Calculated properties

Calculations on H_i in a-InGaZnO4 (quench rate 270 K/ps) (168-atom supercell, sample 3) with HSE06 (remark: a learned potential made the glass; not checked against measurements; the RPA puts such levels lower in energy) yield a transition level below conduction band (+1/-1, between each charge's most stable site, counting only the hydride at -1) of -1.02 eV and a transition level below conduction band (+1/-1, between each charge's most stable site) of -0.72 eV.